Relaxed structures from a DFT study of Sc in place of Zr at the 180° domain wall on (010) in polar orthorhombic (Pca21) ZrO2

They can include metastable forms and reference structures, such as a clean host or a free molecule. Learned potentials proposed many of the starting structures, and made any amorphous part.

The defect with the wall at one place (O112ScZr55, charge -1), relaxed in r2SCAN+rVV10:
168
Lattice="5.0826 5.2714 0 -5.0826 5.2714 0 0.0007 0.0002 35.3542" pbc="T T T"
O -1.225 1.377 0.218
O -3.766 6.53 0.218
O 1.316 6.53 0.218
O -1.225 6.648 0.218
Zr 0.077 2.811 1.161
Zr -2.464 5.097 1.162
Zr 2.619 5.097 1.161
Zr 0.077 8.082 1.161
O -3.113 3.31 2.134
O 1.969 3.311 2.134
O -0.572 4.598 2.134
O -0.572 9.869 2.134
O -0.559 1.959 2.896
O -3.1 5.95 2.897
O 1.982 5.95 2.897
O -0.559 7.231 2.896
Zr 0.107 0.168 3.872
Zr 0.107 5.439 3.873
Zr -2.434 7.742 3.873
Zr 2.648 7.742 3.873
O -1.157 3.865 4.844
O -3.698 4.045 4.843
O 1.385 4.045 4.844
O -1.157 9.136 4.843
O -1.163 1.228 5.24
O -1.163 6.499 5.24
O -3.705 6.682 5.24
O 1.378 6.682 5.24
Zr 0.104 2.801 6.231
Zr -2.438 5.109 6.231
Zr 2.646 5.109 6.232
Zr 0.104 8.073 6.231
O -3.131 3.332 7.212
O 1.951 3.332 7.212
O -0.59 4.579 7.213
O -0.589 9.851 7.212
O -0.596 1.939 7.926
O -3.137 5.972 7.925
O 1.945 5.973 7.925
O -0.597 7.21 7.925
Zr 0.103 0.163 8.94
Zr 0.103 5.435 8.939
Zr -2.439 7.748 8.94
Zr 2.645 7.749 8.939
O -1.153 3.858 9.906
O -3.693 4.055 9.906
O 1.388 4.056 9.904
O -1.153 9.127 9.904
O -1.168 1.224 10.289
O -1.168 6.495 10.29
O -3.709 6.688 10.291
O 1.373 6.689 10.289
Zr 0.103 2.803 11.304
Zr -2.436 5.11 11.305
Zr 2.644 5.112 11.302
Zr 0.103 8.071 11.304
O -3.136 3.332 12.272
O 1.949 3.332 12.27
O -0.591 4.582 12.276
O -0.592 9.853 12.266
O -0.612 1.936 12.979
O -3.153 5.977 12.983
O 1.929 5.977 12.98
O -0.612 7.206 12.983
Zr 0.089 0.164 14.004
Zr 0.095 5.437 14.021
Zr -2.452 7.749 14.01
Zr 2.629 7.748 14.013
O -1.163 9.134 14.946
O -1.163 3.859 14.962
O -3.708 4.054 14.959
O 1.384 4.053 14.966
O -1.182 1.229 15.343
O 1.356 1.411 15.353
O -1.183 6.508 15.36
O 1.361 6.686 15.353
Zr 0.084 2.792 16.374
Zr -2.455 5.113 16.369
Zr 2.656 5.102 16.378
Zr 0.091 8.097 16.375
O -3.125 3.318 17.315
O 1.936 3.323 17.329
O -0.592 4.591 17.317
O -0.606 9.845 17.315
O -0.63 1.948 18.045
O -3.113 5.969 18.053
O 1.914 5.962 18.057
O -0.599 7.218 18.069
Sc 0.101 0.178 19.04
Zr 0.067 5.439 19.048
Zr -2.472 7.731 19.057
Zr 2.626 7.726 19.053
O -1.194 3.883 20.008
O -3.736 4.012 20.014
O 1.339 4.026 20.013
O -1.213 9.125 20.043
O -1.188 6.502 20.43
O -3.722 6.666 20.438
O 1.346 6.65 20.428
O -1.198 1.265 20.45
Zr 0.075 2.79 21.367
Zr -2.486 5.093 21.356
Zr 2.641 5.101 21.356
Zr 0.079 8.088 21.356
O -3.117 3.309 22.367
O 1.964 3.312 22.368
O -0.584 4.587 22.36
O -0.568 9.868 22.372
O -3.111 5.934 23.138
O 1.979 5.935 23.136
O -0.567 7.237 23.134
O -0.562 1.969 23.15
Zr 0.081 0.175 24.083
Zr 0.079 5.443 24.062
Zr -2.461 7.728 24.07
Zr 2.62 7.726 24.076
O -3.756 3.896 25.05
O 1.325 3.897 25.049
O -1.215 4.005 25.048
O -1.216 9.276 25.049
O -1.187 1.252 25.495
O -1.185 6.522 25.487
O -3.726 6.649 25.492
O 1.355 6.649 25.488
Zr 0.052 2.809 26.406
Zr -2.488 5.095 26.407
Zr 2.59 5.094 26.407
Zr 0.05 8.076 26.406
O -1.84 3.31 27.403
O -4.382 4.593 27.402
O 0.7 4.593 27.404
O -1.841 8.58 27.403
O 0.679 1.962 28.171
O -1.861 5.941 28.171
O 3.219 5.94 28.172
O 0.68 7.233 28.17
Zr 0.021 0.168 29.117
Zr 0.021 5.44 29.119
Zr -2.521 7.735 29.119
Zr 2.563 7.735 29.119
O 1.294 3.871 30.107
O -1.247 4.034 30.107
O 3.836 4.033 30.106
O 1.294 9.142 30.106
O -1.256 1.4 30.517
O -3.798 6.504 30.516
O 1.285 6.504 30.517
O -1.256 6.672 30.517
Zr 0.023 2.803 31.471
Zr -2.519 5.102 31.471
Zr 2.564 5.102 31.471
Zr 0.023 8.074 31.471
O -1.858 3.312 32.452
O -4.399 4.594 32.452
O 0.684 4.594 32.452
O -1.858 8.583 32.452
O 0.691 1.964 33.22
O -1.85 5.942 33.22
O 3.232 5.942 33.22
O 0.691 7.236 33.22
Zr 0.045 0.175 34.183
Zr 0.045 5.447 34.183
Zr -2.496 7.731 34.183
Zr 2.587 7.731 34.183
O -1.195 3.895 35.133
O -3.736 4.012 35.133
O 1.347 4.012 35.133
O -1.195 9.166 35.133
